- the aqueous equilibrium [Ge(HO2)(OH)4]⁻ + H2O2 ⇌ [Ge(HO2)2(OH)3]⁻ + H2O, ligand, in any protonation state: peroxide: ωB97M-V/SMD//B3LYP-D4 with 12 explicit outer waters (remark: not checked against measurements, and ωB97M-V/SMD's mean absolute error on binding constants is 1.8 log units) log K value for the reaction at 25 °C 1.2, standard Gibbs free energy of reaction at 25 °C -6.7 kJ/mol
- the aqueous equilibrium [Ge(OH)5]⁻ + H3PO4 ⇌ [Ge(HPO4)(OH)3]⁻ + 2 H2O, ligand, in any protonation state: phosphate: ωB97M-V/SMD//B3LYP-D4 with 12 explicit outer waters plus a DLPNO-CCSD(T) correction found without them (remark: not checked against measurements, and ωB97M-V/SMD's mean absolute error on binding constants is 1.8 log units) log K value for the reaction at 25 °C 6.6
- the aqueous equilibrium [Zr(OH)2(H2O)6]²⁺ + HF ⇌ [ZrF(OH)(H2O)6]²⁺ + H2O: LC-ωPBE-D3(BJ)/SMD//B3LYP-D4 with no outer waters (remark: not checked against measurements, and ωB97M-V/SMD's mean absolute error on binding constants is 8.1 log units) log K value for the reaction at 25 °C 10.8
- uptake of one C5H8O2 molecule by [Ti(OH)4(H2O)2](aq) to produce [Ti(C5H7O2)(OH)3(H2O)](aq) with loss of 2 H2O, ligand, in any protonation state: acetylacetonate: LC-ωPBE-D3(BJ)/SMD//B3LYP-D4 with no outer waters (remark: not checked against measurements, and ωB97M-V/SMD's mean absolute error on binding constants is 8.1 log units) log K value for the reaction at 25 °C 7.8
- [Sb(OH)6]⁻ + H2O2 = [Sb(HO2)(OH)5]⁻ + H2O (aqueous), ligand, in any protonation state: peroxide: PBE0-D3(BJ)/SMD//B3LYP-D4 with no outer waters (remark: not checked against measurements, and ωB97M-V/SMD's mean absolute error on binding constants is 8.1 log units) log K value for the reaction at 25 °C -0.2
- uptake of one C2H4O2 molecule by [Ta(C2H3O2)(OH)4(H2O)](aq) to produce [Ta(C2H3O2)2(OH)3](aq) with loss of 2 H2O, ligand, in any protonation state: acetate: r2SCAN-D4/SMD//B3LYP-D4 with 12 explicit outer waters (remark: not checked against measurements, and ωB97M-V/SMD's mean absolute error on binding constants is 1.8 log units) log K value for the reaction at 25 °C -1.9
- uptake of one C2H8O7P2 molecule by [Ti(OH)4(H2O)2](aq) to produce [TiO(C2H6O7P2)(H2O)3](aq) with loss of 2 H2O, ligand, in any protonation state: 1-hydroxyethane-1,1-diphosphonate: ωB97M-V/SMD//B3LYP-D4 with no outer waters (remark: not checked against measurements, and ωB97M-V/SMD's mean absolute error on binding constants is 8.1 log units) log K value for the reaction at 25 °C 18.3, standard Gibbs free energy of reaction at 25 °C -104.3 kJ/mol
- formation of [VO(H3SiO4)(OH)(H2O)3]⁺ from [VO2(H2O)4]⁺ and H4SiO4 in aqueous solution with release of H2O, ligand, in any protonation state: silicate: r2SCAN-D4/SMD//B3LYP-D4 with no outer waters (remark: not checked against measurements, and ωB97M-V/SMD's mean absolute error on binding constants is 8.1 log units) log K value for the reaction at 25 °C 1.7
- aqueous equilibrium [TaO(OH)3(H2O)2] + H3P2O7⁻ + H⁺ ⇌ [Ta(H2P2O7)(OH)3(H2O)] + 2 H2O, ligand, in any protonation state: pyrophosphate: PBE0-D3(BJ)/SMD//B3LYP-D4 with no outer waters and a literature proton hydration energy (remark: not checked against measurements, and ωB97M-V/SMD's mean absolute error on binding constants is 8.1 log units) log K value for the reaction at 25 °C 17.5
- uptake of one C3H4O4 molecule by [Ti(OH)4(H2O)2](aq) to produce [TiO(C3H2O4)(H2O)3](aq) with loss of 2 H2O, ligand, in any protonation state: malonate: ωB97M-V/SMD//B3LYP-D4 with 12 explicit outer waters (remark: not checked against measurements, and ωB97M-V/SMD's mean absolute error on binding constants is 1.8 log units) log K value for the reaction at 25 °C 11.0, standard Gibbs free energy of reaction at 25 °C -62.7 kJ/mol
- reaction [Hf(OH)6]²⁻ + C6H6O2 ⇌ [Hf(C6H4O2)(OH)4]²⁻ + 2 H2O in aqueous solution, ligand, in any protonation state: catecholate: PBE0-D3(BJ)/SMD//B3LYP-D4 with 12 explicit outer waters (remark: not checked against measurements, and ωB97M-V/SMD's mean absolute error on binding constants is 1.8 log units; a structure keeps a stray imaginary mode) log K value for the reaction at 25 °C 10.4
- aqueous equilibrium [TaO(OH)4(H2O)]⁻ + C2H5NO2 ⇌ [TaO(C2H4NO2)(OH)3]⁻ + 2 H2O, ligand, in any protonation state: glycinate: r2SCAN-D4/SMD//B3LYP-D4 with no outer waters (remark: not checked against measurements, and ωB97M-V/SMD's mean absolute error on binding constants is 8.1 log units) log K value for the reaction at 25 °C 5.3
- aqueous equilibrium [SbCl3(OH)]⁻ + Cl⁻ + H⁺ ⇌ [SbCl4(H2O)]⁻: LC-ωPBE-D3(BJ)/SMD//B3LYP-D4 with no outer waters and a literature proton hydration energy (remark: not checked against measurements, and ωB97M-V/SMD's mean absolute error on binding constants is 8.1 log units) log K value for the reaction at 25 °C 4.9
- the aqueous equilibrium [SiO(OH)3]⁻ + C2H4O2 ⇌ [Si(C2H3O2)(OH)4]⁻, ligand, in any protonation state: acetate: ωB97M-V/SMD//B3LYP-D4 with 12 explicit outer waters (remark: not checked against measurements, and ωB97M-V/SMD's mean absolute error on binding constants is 1.8 log units) log K value for the reaction at 25 °C -1.5, standard Gibbs free energy of reaction at 25 °C 8.8 kJ/mol
- uptake of one C2H5NO2 molecule by [Ti(OH)4(H2O)2](aq) to produce [Ti(C2H4NO2)(OH)3(H2O)](aq) with loss of 2 H2O, ligand, in any protonation state: glycinate: r2SCAN-D4/SMD//B3LYP-D4 with 12 explicit outer waters (remark: not checked against measurements, and ωB97M-V/SMD's mean absolute error on binding constants is 1.8 log units) log K value for the reaction at 25 °C 5.7
- the aqueous equilibrium [Hf(OH)4(H2O)2] + C2F3O2⁻ + H⁺ ⇌ [Hf(C2F3O2)(OH)3(H2O)2] + H2O, ligand, in any protonation state: trifluoroacetate: ωB97M-V/C-PCM//B3LYP-D4 with no outer waters and a literature proton hydration energy (remark: not checked against measurements, and ωB97M-V/SMD's mean absolute error on binding constants is 8.1 log units) log K value for the reaction at 25 °C 7.2
- formation of [PtCl5(OH)]²⁻ from [PtCl4(OH)2]²⁻, Cl⁻ and H⁺ in aqueous solution with release of H2O: r2SCAN-D4/SMD//B3LYP-D4 with 12 explicit outer waters (remark: not checked against measurements, and ωB97M-V/SMD's mean absolute error on binding constants is 1.8 log units) log K value for the reaction at 25 °C 0.7
- the aqueous equilibrium [Ti(OH)4(H2O)2] + C7H6O2 ⇌ [Ti(C7H5O2)(OH)3(H2O)2] + H2O, ligand, in any protonation state: benzoate: LC-ωPBE-D3(BJ)/SMD//B3LYP-D4 with no outer waters (remark: not checked against measurements, and ωB97M-V/SMD's mean absolute error on binding constants is 8.1 log units) log K value for the reaction at 25 °C 5.8
- uptake of one C6H6O2 molecule by [Ti(C6H4O2)(OH)2(H2O)2](aq) to produce [Ti(C6H4O2)2(H2O)2](aq) with loss of 2 H2O, ligand, in any protonation state: catecholate: ωB97M-V/C-PCM//B3LYP-D4 with no outer waters (remark: not checked against measurements, and ωB97M-V/SMD's mean absolute error on binding constants is 8.1 log units) log K value for the reaction at 25 °C 0.9
- exchange equilibrium [SiO2(OH)2]^2- + C6H5NO2 <=> [SiO2(C6H4NO2)(OH)]^2- + H2O in aqueous medium, ligand, in any protonation state: picolinate: PBE0-D3(BJ)/SMD//B3LYP-D4 with no outer waters (remark: not checked against measurements, and ωB97M-V/SMD's mean absolute error on binding constants is 8.1 log units) log K value for the reaction at 25 °C -3.9
- the aqueous equilibrium [TiO(HPO4)(H2O)4] + H3PO4 ⇌ [TiO(H2PO4)2(H2O)3] + H2O, ligand, in any protonation state: phosphate: r2SCAN-D4/SMD//B3LYP-D4 with no outer waters (remark: not checked against measurements, and ωB97M-V/SMD's mean absolute error on binding constants is 8.1 log units) log K value for the reaction at 25 °C 9.2
- [BF3(OH)]⁻ + HF = [BF4]⁻ + H2O (aqueous): ωB97M-V/SMD//B3LYP-D4 with no outer waters (remark: not checked against measurements, and ωB97M-V/SMD's mean absolute error on binding constants is 8.1 log units) log K value for the reaction at 25 °C 7.7, standard Gibbs free energy of reaction at 25 °C -44.1 kJ/mol
- aqueous complexation reaction [TiO(H2O)5]2+ + C3H4O4 = [TiO(C3H4O4)(H2O)4]2+ + H2O, ligand, in any protonation state: malonate: PBE0-D3(BJ)/SMD//B3LYP-D4 with 12 explicit outer waters (remark: not checked against measurements, and ωB97M-V/SMD's mean absolute error on binding constants is 1.8 log units) log K value for the reaction at 25 °C 0.2
- the aqueous equilibrium [Hf(OH)4(H2O)2] + C2H6O2 ⇌ [Hf(C2H5O2)(OH)3(H2O)] + 2 H2O, ligand, in any protonation state: ethylene glycol: r2SCAN-D4/SMD//B3LYP-D4 with no outer waters (remark: not checked against measurements, and ωB97M-V/SMD's mean absolute error on binding constants is 8.1 log units) log K value for the reaction at 25 °C 1.1
- formation of [SnCl2(OH)2(H2O)2] and H2O from [SnCl(OH)3(H2O)2], Cl⁻ and H⁺ in aqueous solution: PBE0-D3(BJ)/SMD//B3LYP-D4 with 12 explicit outer waters (remark: not checked against measurements, and ωB97M-V/SMD's mean absolute error on binding constants is 1.8 log units) log K value for the reaction at 25 °C -0.9
- the aqueous equilibrium [TeO(OH)5]⁻ + C6H6O2 ⇌ [TeO(C6H4O2)(OH)3]⁻ + 2 H2O, ligand, in any protonation state: catecholate: ωB97M-V/SMD//B3LYP-D4 with 12 explicit outer waters (remark: not checked against measurements, and ωB97M-V/SMD's mean absolute error on binding constants is 1.8 log units) log K value for the reaction at 25 °C 3.6, standard Gibbs free energy of reaction at 25 °C -20.6 kJ/mol
- the aqueous equilibrium [NbO(OH)3(H2O)2] + C2H2O4 ⇌ [NbO(C2O4)(OH)(H2O)2] + 2 H2O, ligand, in any protonation state: oxalate: ωB97M-V/SMD//B3LYP-D4 with 12 explicit outer waters (remark: not checked against measurements, and ωB97M-V/SMD's mean absolute error on binding constants is 1.8 log units) log K value for the reaction at 25 °C 8.2, standard Gibbs free energy of reaction at 25 °C -46.8 kJ/mol
- aqueous equilibrium [Sb(OH)4]⁻ + C2H2O4 ⇌ [Sb(C2O4)(OH)2]⁻ + 2 H2O, ligand, in any protonation state: oxalate: PBE0-D3(BJ)/SMD//B3LYP-D4 with 12 explicit outer waters (remark: not checked against measurements, and ωB97M-V/SMD's mean absolute error on binding constants is 1.8 log units) log K value for the reaction at 25 °C 15.6
- the aqueous equilibrium [MoO2(OH)2(H2O)] + C2H4O2 ⇌ [MoO2(C2H3O2)(OH)(H2O)2], ligand, in any protonation state: acetate: ωB97M-V/SMD//B3LYP-D4 with 12 explicit outer waters plus a DLPNO-CCSD(T) correction found without them (remark: not checked against measurements, and ωB97M-V/SMD's mean absolute error on binding constants is 1.8 log units) log K value for the reaction at 25 °C 5.0
- the aqueous equilibrium [VO(OH)3] + Cl⁻ + H2O + H⁺ ⇌ [VO2Cl(H2O)3]: ωB97M-V/SMD//B3LYP-D4 with 12 explicit outer waters plus a DLPNO-CCSD(T) correction found without them (remark: not checked against measurements, and ωB97M-V/SMD's mean absolute error on binding constants is 1.8 log units; a large T1 diagnostic) log K value for the reaction at 25 °C 6.8
- [SiO(OH)3]⁻ + C6H6O2 = [Si(C6H4O2)(OH)3]⁻ + H2O (aqueous), ligand, in any protonation state: catecholate: ωB97M-V/SMD//B3LYP-D4 with no outer waters (remark: not checked against measurements, and ωB97M-V/SMD's mean absolute error on binding constants is 8.1 log units) log K value for the reaction at 25 °C 5.9, standard Gibbs free energy of reaction at 25 °C -33.4 kJ/mol
- reaction [MoO4]²⁻ + C2H4O2 ⇌ [MoO3(C2H3O2)(OH)]²⁻ in aqueous solution, ligand, in any protonation state: acetate: ωB97M-V/SMD//B3LYP-D4 with 12 explicit outer waters plus a DLPNO-CCSD(T) correction found without them (remark: not checked against measurements, and ωB97M-V/SMD's mean absolute error on binding constants is 1.8 log units; a species often fell apart among outer waters) log K value for the reaction at 25 °C -1.3